DFT results

1. SRO (SrRuO₃) [I4/mcm]: PET-OMat-S (machine-learned potential) lowest Γ-point phonon frequency excluding acoustic modes (imaginary reported as negative) -81.28 1/cm
2. Co₂NiGe₂ [R3m], uniaxial strain ε = -1.6% along [112̄0]: r2SCAN lowest Γ-point phonon frequency excluding acoustic modes (imaginary reported as negative) 124.0 1/cm
3. zircon scandium vanadate, pressure: 2 GPa: HSE06 lowest Γ-point phonon frequency excluding acoustic modes (imaginary reported as negative) 108.9 1/cm
4. Cd5PbSSe5 [R3]: r2SCAN lowest Γ-point phonon frequency excluding acoustic modes (imaginary reported as negative) 27.49 1/cm
5. MoSi2-type Au₂Al, (001)-plane biaxial strain: -1%: PBEsol lowest Γ-point phonon frequency excluding acoustic modes (imaginary reported as negative) 91.05 1/cm
6. CaCd₃Zn [I4mm]: PBEsol lowest Γ-point phonon frequency excluding acoustic modes (imaginary reported as negative) 70.66 1/cm
7. Ta₃CuZn₂ [P4/mmm]: MACE-MPA-0 (machine-learned potential) lowest Γ-point phonon frequency excluding acoustic modes (imaginary reported as negative) 66.80 1/cm
8. CsRb₂At₃ [P3̄m1], +1% (0001) biaxial strain, out-of-plane dimension fixed: r2SCAN lowest Γ-point phonon frequency excluding acoustic modes (imaginary reported as negative) 28.74 1/cm, average ε∞ 2.858, polarization-averaged long-wavelength refractive index 1.690, birefringence Δn (ne − no) 0.002
9. Rb₄HCl₃ [Cmmm], pressure: 2 GPa: r2SCAN lowest Γ-point phonon frequency excluding acoustic modes (imaginary reported as negative) 34.07 1/cm, average ε∞ 2.420, polarization-averaged long-wavelength refractive index 1.556
10. famatinite InGa₃As₄, pressure: 1.5 GPa: HSE06 lowest Γ-point phonon frequency excluding acoustic modes (imaginary reported as negative) 70.51 1/cm
11. TaVIr₂ [I4̄m2], cell parameters taken from TaCoIr₂: r2SCAN lowest Γ-point phonon frequency excluding acoustic modes (imaginary reported as negative) 129.7 1/cm
12. BaSrCaMoO₆ [F4̄3m]: PBEsol lowest Γ-point phonon frequency excluding acoustic modes (imaginary reported as negative) -161.6 1/cm, average ε∞ 4.838, polarization-averaged long-wavelength refractive index 2.199, birefringence Δn (ne − no) 0.000